Calculated properties

Y3Ag2Si4(010) surface (C2/m), 8.4 Å slab
functional: HSE
work function φ: 3.54 eV

1T-TaS2 (P-3m1)
functional: rVV10
DOS within ~0.2 eV of EF: 0.525 states/eV per atom
mean carrier speed at the Fermi energy: 5.076 10⁵ m/s

Eu2H3Cl (P-3m1)
functional: GGA-PBEsol
unit cell dimension a: 3.938 Å
cell parameter along the c axis: 6.554 Å

ScSiSe3 (R-3)
functional: LDA
remark: doubtful: it includes the strain energy of another functional's geometry
heat of formation: -1.07 eV per atom

Ag2ZnAsSe3S (P1)
functional: r²SCAN
theoretical density: 5.258 g/cc
avg. NN distance rNN: 2.431 Å
unit cell dimension a: 5.949 Å
b: 5.992 Å
cell parameter along the c axis: 6.911 Å
average distance d_avg from S to the 4 nearest atoms: 2.432 Å

CdI3 (C2)
functional: DD-r2SCANH
theoretical largest energy gap near the Fermi level: 3.597 eV
theoretical energy gap between occupied and unoccupied states: 3.597 eV

Cu2InAlS4(100) surface (I-42m), 5.4 Å slab
functional: HSE
ionization potential: 5.70 eV

Zr4Co (Ibam)
functional: EAM (force field)
mean atomic volume: 20.3 Å3/atom